Q: What does DFT-r2SCAN give for a Zn atom (bonded to 4 O; 2.61 Å from the defect) at interstitial H (charge +1; as a hydroxyl; nearest metals Ga at 2.5 Å, Zn at 2.6 Å, Zn at 2.9 Å, Zn at 2.9 Å and Zn at 3.0 Å) in a-GaZnO (Ga:Zn = 1:5) (remark: such values missed their lab check; a learned potential made the glass)?
A: The quadrupole coupling C_Q of ⁶⁷Zn is 25.9 MHz and the field-gradient asymmetry η is 0.81.

Task: estimate the DFT-r2SCAN result for Sn_i diffusion in tetragonal Nb4N3 [I4/mmm] (remark: not checked against measurements).
Answer: migration barrier (within the (001) plane) 2.91 eV, upper bound on the migration barrier (in all three dimensions) 3.84 eV and solution energy at the highest saddle (against bulk Sn) 10.48 eV

Q: What does harmonic transition-state theory on RPBE//rev-vdW-DF2 give for the reaction Ni(CH3CH(CH3)NC(CH3)NC(CH3)CH3)(iPr-amd)* → Ni(iPr-amd)* + CH3CH(CH3)NC(CH3)NC(CH3)CH3* on Al-terminated Ni2Al3(10-11) (iPr-amd: N,N'-diisopropylacetamidinate) (remark: the saddle has no imaginary mode on a rigid slab)?
A: The log10 of the forward rate constant in s⁻¹ (200 °C) is 7.4, the log10 of the forward rate constant in s⁻¹ (300 °C) is 8.3, the log10 of the forward rate constant in s⁻¹ (400 °C) is 9.0 and the log10 of the backward rate constant in s⁻¹ (300 °C, per site at unit coverages) is -7.6.

Q: What does r2SCAN+rVV10 give for the band of the antisymmetric O-H stretch of hydrogen-bonded OH2 bonded to La (one mode per cell) at the reacting site before the step La-O-H* + HfCl4 → La-O-HfCl3* + HCl (earlier: LaCp3 binds at O-H and loses Cp as CpH, then H2O replaces the grafted group's Cp with OH, releasing CpH (twice)) on alpha-cristobalite SiO2 (101) surface carrying 4.9 × 10¹⁴ single silanols/cm² (1.6 nm² supercell) (remark: such values missed their lab check in r2SCAN+rVV10; other bonds also changed, which the equation doesn't show; rough for a hydrogen-bonded group)?
A: The anharmonic wavenumber (Morse estimate) is 3478 cm-1.

Task: estimate the RPBE at r2SCAN's lattice result for Ta substituting for Hf next to a H interstitial defect in ferroelectric orthorhombic HfO2 (charge state -3, C1 symmetry).
Answer: bond length H-Ta (at the defect) 1.787 Å

Task: estimate the DFT-r2SCAN result for an O atom (bonded to 3 Ga; 2.30 Å from the defect) at an O vacancy (charge 0; the missing O was bonded to 3 Ga; nearest metals Ga at 1.5 Å, Ga at 1.6 Å, Ga at 2.3 Å, Ga at 3.4 Å and Ga at 3.4 Å) in a-GaZnO (Ga:Zn = 5:1) (remark: such values missed their lab check; a learned potential made the glass).
Answer: quadrupole coupling C_Q of ¹⁷O 4.81 MHz and field-gradient asymmetry η 0.46

Q: What does PBEsol on HSE06 geometries give for an O vacancy with 2 N in place of 2 O beside it (charge +2; 0.6 Å into the amorphous Al2O3 from the interface; nearest its centre are N at 0.5 Å, N at 1.1 Å and Al at 1.8 Å) in a stack of a-Al2O3 on a-InGaZnO4 (remark: atoms' shifts narrowly missed their lab check; one small model of the interface; includes a wider rearrangement of the stack; an unsure alignment; atoms move off their sites)?
A: The initial-state O 1s binding-energy shift caused by the defect (one atom 4.2 Å from the defect's centre) is 0.68 eV.

Q: What does r2SCAN ΔSCF give for an O atom (neighbours In at 2.04 Å (which has 5 O), In at 2.11 Å (5 O), In at 2.14 Å (5 O); 2.62 Å from the defect) at an O vacancy (charge +2; the missing O was bonded to 4 In; nearest metals In at 2.1 Å, In at 2.4 Å, In at 2.4 Å, In at 2.7 Å and In at 3.6 Å) in amorphous InGaZnO_x (In/Ga/Zn molar ratio 10/1/1) (remark: not checked against measurements; a learned potential made the glass; without the cell's charged background, about 0.2 eV higher per unit of positive charge)?
A: The core-level O 1s binding-energy shift (relative to its element's mean in the defect-free film) is -0.21 eV.

Q: What does ωB97M-V//ωB97X-D3(BJ) give for the reactant complex of the gas-phase oxygen transfer Mo(CH2CHCHCH2)2 + N2O → MoO(CH2CHCHCH2)2 + N2 (triplet) (remark: not checked against measurements)?
A: The enthalpy at 298 K relative to the separated reactants is -37.1 kJ/mol.

Q: What does DFT-r2SCAN give for a Zn atom (bonded to 4 O; 3.60 Å from the defect) at an O vacancy with one H 2.9 Å away (charge -1; as H on metal; the missing O was bonded to 1 In and 3 Zn; the metals nearest to the vacant site are Zn at 1.5 Å, Zn at 1.6 Å, Zn at 1.9 Å, In at 2.7 Å and In at 2.9 Å) in a-InZnO (In:Zn = 1:2) (remark: not checked against measurements; a learned potential made the glass; metals trap two of the electrons, and in HSE06 such forms are almost never as stable as charge +1; without the cell's charged background, about 0.2 eV higher per unit of positive charge; with the core hole its sign may differ)?
A: The initial-state Zn 1s binding-energy shift (relative to its element's mean in the defect-free film) is 0.05 eV and the initial-state Zn 1s binding-energy shift (relative to the same atom without the defect) is 0.01 eV.

Task: estimate the binary-encounter-Bethe (BEB) theory on G0W0 levels//ωB97X-D3(BJ) result for gaseous OsO3 (name: osmium trioxide) (remark: not checked against measurements).
Answer: electron-impact ionization rate coefficient (Maxwellian electrons, kT = 2 eV) 8.5e-17 m³/s, electron-impact ionization rate coefficient (Maxwellian electrons, kT = 3 eV) 9.5e-16 m³/s, electron-impact ionization rate coefficient (Maxwellian electrons, kT = 5 eV) 7.9e-15 m³/s and electron-impact ionization rate coefficient (Maxwellian electrons, kT = 10 eV) 4.9e-14 m³/s

Q: What does rev-vdW-DF2//r2SCAN+rVV10 give for hexafluorobutadiene adsorbed on Si0.5Ge0.5(100), with OH on each dimer's Si and H on its Ge, on alternate sides of the row (coverage 0.82 per nm², reacted: 1 of its C on 1 Ge, 1 of its C on 1 Si, inserted into a surface bond, and in the surface 1 Ge-Si bond opened) (remark: not checked against measurements; one random arrangement of the alloy; other products may be lower)?
A: The reactive adsorption energy from the gas (negative if exothermic) is -1.13 eV.

Task: estimate the DD-PBE0 on r2SCAN geometries result for Ni interstitial in a-SiBCN with 8% H (charge state 0, averaged over cells) (remark: not checked against measurements; the glass is a bond-switching model; an electronic state is unsure; the guest binds to a flaw of the glass in some cells; a lower path may be missing).
Answer: barrier to migrate 10 Å from its lowest site 2.89 eV

Task: estimate the DD-r2SCAN result for N substituting for P next to the Ga vacancy in GaP (lowest-energy configuration for each charge state) (remark: not checked against measurements).
Answer: relaxation volume (charge -1, Fermi level at the valence band top) -22.1 Å³, relaxation volume (charge -1, Fermi level at the conduction band bottom) -19.2 Å³, slope of the formation energy with tensile biaxial strain in the (001) plane (charge -1, Fermi level at the valence band top) 143 meV/%, slope of the formation energy with tensile strain under uniaxial stress along [110] (charge -1, Fermi level at the valence band top, minimum over orientations) 21 meV/% and slope of the formation energy with tensile strain under uniaxial stress along [110] (charge -1, Fermi level at the valence band top, maximum over orientations) 119 meV/%

Task: estimate the HSE06 on r2SCAN geometries result for an H atom (neighbours Zn at 1.66 Å (which has 4 O), Zn at 1.91 Å (4 O), In at 2.35 Å (4 O); nearest O at 2.60 and 2.82 Å) at an O vacancy holding one H (charge 0; as H on metal; the missing O was bonded to 2 In and 1 Zn; nearest metals In at 2.1 Å, In at 2.2 Å, Zn at 2.8 Å, In at 3.5 Å and Zn at 3.7 Å) in a-InZnO (In:Zn = 2:1) (remark: not checked against measurements; a learned potential made the glass; it may ionize in a larger cell; this form is never the stable one in HSE06).
Answer: isotropic ¹H hyperfine coupling 27.4 MHz, principal ¹H hyperfine value (smallest in size) 25.0 MHz, principal ¹H hyperfine value (middle in size) 25.7 MHz and principal ¹H hyperfine value (largest in size) 31.6 MHz

Q: What does r2SCAN+rVV10 give for an O atom (in C12H10Co2O6; bonded to C; 4.1 Å above the adsorbate-free surface's top heavy atom) of reacted dicobalt hexacarbonyl tert-butylacetylene (rearranged) on bare (10-10) face of AlN (at a coverage of 0.59/nm²) (remark: other products may be lower)?
A: The bond length O-C is 1.14 Å.